With GLLB-SC, we obtain for Ga2AlAs3 [P3m1] (biaxial ε∥ = +2.4%, (0001) plane) a calculated band gap of 0.85 eV.